DFT-r2SCAN run on wurtz-stannite Ag2CdSiS4, Ni_Cd center, 1 in every 4 substituted finished: M_tot per cell = 2 μB, maximum site-projected spin moment = 1.431 μB
DFT-r2SCAN run on alpha-cristobalite silica [P41212], Nb_Si center, doped with 6.25% niobium finished: M_tot per cell = 1 μB, maximum site-projected spin moment = 0.510 μB